GGA-PBEsol run on perovskite SrTiO3 with 4 Ca for Sr and 4 Zr for Ti in 8 formula units, one quasi-random cell, stress-free, space group P1, pseudocubic axes a ≤ b ≤ c (remark: not checked against measurements; the perovskite cell's tilts and polarity may come from its cation order) finished: mean angle subtended at a shared anion by adjacent octahedral cations = 154.4 °, largest departure of a unit-cell angle from 90° = 0.7 °